Calculated properties

DFT-PBE predicts that SnSiGe2 (P3m1) (+1% biaxial strain in the (0001) plane) has a strain normal to the (0001) plane of -0.315 %.
DFT-PBE predicts that HfAlC$_2$ (R-3m, rhombohedral) (biaxially strained by +2% in the (0001) plane) has a strain normal to the (0001) plane of -1.466 %.
DFT-PBEsol predicts that ordered Cd$_{0.75}$Zn$_{0.25}$Se (P3m1, trigonal) (biaxially strained by -1.5% in the (0001) plane) has a strain normal to the (0001) plane of 1.235 %.
rev-vdW-DF2 predicts that FeCl$_2$ (R-3m, rhombohedral) (biaxially strained by +1.5% in the (0001) plane) has a strain normal to the (0001) plane of -0.982 %.
DFT-PBEsol predicts that MgZn$_5$O$_6$ (R3, rhombohedral) (biaxially strained by +1% in the (0001) plane) has a strain normal to the (0001) plane of -1.060 %.
DFT-r2SCAN gives Cd4ZnS3Se2 (R3m) (+2.4% biaxial strain in the (0001) plane) a strain normal to the (0001) plane of -1.941 %.
DFT-PBE gives AgAuCd$_2$Bi$_2$ (R3m, rhombohedral) (biaxially strained by +0.5% in the (0001) plane) a strain normal to the (0001) plane of -0.655 %.
DFT-PBEsol predicts that Co$_2$NiSi$_6$ (P-3m1, trigonal) (biaxially strained by -1% in the (0001) plane) has a strain normal to the (0001) plane of 0.588 %.